CrB-type NiB was studied in r2SCAN, where its spectral width of the hyperbolic region equals 0.00 eV, its C* value in CIELAB colour space equals 2, its L* equals 77, its a* value equals -2, its b* equals 1 and its minimum ħω_p over polarizations equals 4.35 eV.
CaMgAl [P-62m] was studied in r2SCAN, where its spectral width of the hyperbolic region equals 0.00 eV, its C* value in CIELAB colour space equals 3, its L* equals 84, its a* value equals 0.00, its b* equals -3 and its minimum ħω_p over polarizations equals 3.61 eV.